Crystal; Method; Remark; ΔEel for the reaction [eV]; Reaction free energy at 200 °C with each gas at 1 bar [eV]; Reaction free energy at 300 °C with each gas at 1 bar [eV]; Reaction free energy at 400 °C with each gas at 1 bar [eV]
reaction of Mo(PF₃)₆ vapor with 3 equiv of O₂ gas yielding solid molybdenum and 6 equiv of POF₃ gas; r²SCAN+rVV10//rev-vdW-DF2; this method missed its lab check, putting depositions too far uphill; -14.40; -15.71; -15.97; -16.21